amorphous HfO2 with 6.7 F per nm², surface Hf atom (bonded to 5 O and F, and to F of the adsorbate; 3.3 Å below the adsorbate-free surface's top heavy atom) beside intact adsorbed MoF6, coverage 0.84 per nm² | PBEsol ΔSCF on r2SCAN+rVV10 geometries (remark: its lab check passed, but had no case like this; one small patch, and a learned potential made the glass; the surface is metastable, as it has a lower form; its calibration, in a metal, may not carry over; a bond of the surface opens; less sure for a transition metal in a compound) | Hf 4f7/2 binding energy (referenced to the vacuum level of the adsorbate-free surface, calibrated to one measured line): 22.03 eV